Simulation summary

Formula & Symmetry & Case & Functional & Remark & net spin within the atom's Voronoi cell [electrons] \\
\hline
Si (silicon) & - & interstitial N atom paired with an interstitial C atom, charge 0, spin 1/2, about Cs symmetry, nucleus: Si with 1 N at 1.74 Å, 1 C at 1.84 Å and 3 Si at 2.32 to 2.50 Å, 1.84 Å from the atom with the most spin, mean of 2 alike & r2SCAN on HSE06 geometries & - & 0.009 \\
α-quartz silica & P3221 & Si interstitial, charge +3, spin 1/2, about C1 symmetry, nucleus: Si with 3 O at 1.58 to 1.78 Å and 1 Si at 2.61 Å, part of the defect and with the most spin & r2SCAN on HSE06 geometries & this charge is never the stable one & 0.628 \\
InGaZnO4 (IGZO) & P2/m & Sb on the Ga site, Ga and Zn ordered in rows, charge +1, spin 1/2, about Cs symmetry, nucleus: Ga with 5 O at 1.85 to 2.24 Å, 3.43 Å from the atom with the most spin, mean of 2 alike & DD-PBE0 on HSE06 geometries & this charge is never the stable one & 0.014 \\
monoclinic HfO2 & P21/c & Ti on Hf's site next to a vacancy of O, charge -2, spin 1, on the O site with 4 Hf at a mean 2.20 Å, about C1 symmetry, nucleus: Hf with 6 O at 2.05 to 2.26 Å, 3.25 Å from the atom with the most spin & r2SCAN on HSE06 geometries & - & 0.049 \\
3C-silicon carbide & F-43m & interstitial H atom paired with a missing C atom, 3C polytype, charge 0, spin 1/2, about C2v symmetry, nucleus: Si with 4 C at 1.89 Å, 3.01 Å from the atom with the most spin, mean of 2 alike & PBEsol on HSE06 geometries & another electronic state than HSE06's & 0.009 \\
wurtzite ZnO & P63mc & Cu on Zn's site, charge +1, spin 1, about C1 symmetry, nucleus: O with 1 Cu at 1.91 Å and 3 Zn at 1.99 to 2.02 Å, 1.91 Å from the atom with the most spin & r2SCAN on HSE06 geometries & - & 0.121 \\
β-Si3N4 & P63/m & B on Si's site, charge 0, spin 1/2, about Cs symmetry, nucleus: Si with 4 N at 1.72 to 1.81 Å, 1.81 Å from the atom with the most spin, mean of 2 alike & r2SCAN on HSE06 geometries & - & -0.002 \\
Ge (germanium) & - & divacancy, at the measured lattice, charge -3, spin 1/2, about C1 symmetry, nucleus: Ge with 4 Ge at 2.45 to 2.52 Å, 2.52 Å from the atom with the most spin & DD-PBE0 on HSE06 geometries & probably depends on the cell's size; sensitive to the k-mesh & 0.037 \\
zinc-blende Si0.5Ge0.5 & - & missing Si atom paired with B on the Si site, an ordered alloy, charge 0, spin 1/2, about Cs symmetry, nucleus: Ge with 3 Si at 2.40 to 2.41 Å, with the most spin & DD-PBE0 on HSE06 geometries & - & 0.348 \\